First-principles data

| crystal | symmetry | functional | remark | result |
|---|---|---|---|---|
| hexagonal Mg$_3$Pt$_3$CuZn$_2$ | P$\bar{6}$2m, #189 | r2SCAN meta-GGA | - | E$_f$ -0.58 eV/atom |
| orthorhombic Mg$_8$Ir$_2$Bi$_3$ | Cmmm, #65 | r2SCAN meta-GGA | - | absorptive part of the interband relative permittivity at 0.5 eV 49; absorptive part of the interband relative permittivity at 0.75 eV 43; absorptive part of the interband relative permittivity at 1 eV 35; absorptive part of the interband relative permittivity at 1.25 eV 31; absorptive part of the interband relative permittivity at 1.5 eV 24; absorptive part of the interband relative permittivity at 2 eV 19 |
| orthorhombic Hf$_3$Zr$_2$ | Cmcm, #63 | r2SCAN meta-GGA | - | volume-normalized absorption cross section of a small nanosphere in water (400–700 nm) 11 μm²/μm³; volume-normalized absorption cross section of a small nanosphere in water (700–1350 nm) 4.0 μm²/μm³ |
| rhombohedral Mg$_{13}$Ir$_3$ | R$\bar{3}$c, #167 | r2SCAN meta-GGA | metallic, and in good metals electrons carry most of the heat | B/G 2.27; longitudinal wave speed c$_L$ 4.66 km/s; transverse speed of sound 2.46 km/s; mean sound speed 2.75 km/s; Debye temperature (Θ$_D$) 304 K; κ$_{min}$ 0.74 W/m-K |